Computed values

formula & symmetry & theory & N(EF) [per eV per atom] \\
\hline
LaAsSe & P21/m & r²SCAN+rVV10 & 0.013 \\
CoZn₃Zr₄ & P4/mmm & r2SCAN & 0.50 \\
Al₃CoLa₃Sn₂ & P6̄2m & r2SCAN & 0.41 \\
Co₇Fe & Cmmm & r2SCAN & 0.56 \\